First-principles data

rev-vdW-DF2 predicts that O abstraction from HCOOH* forming CHOH* and O* on Mo(110) functionalized with 2.3 acac per nm² (1.75 nm² cell, acac: acetylacetonate) (remark: the layer has a lower arrangement that the search missed) has a length of the breaking O-C bond in the transition state of 1.66 Å, a ν$_{imag}$ of the transition state (magnitude, slab frozen) of 177 cm^-1, a q$_{ads}$(TS), net Bader charge of -0.90 e and a zero-point vibrational energy correction to the forward reaction barrier of -0.02 eV.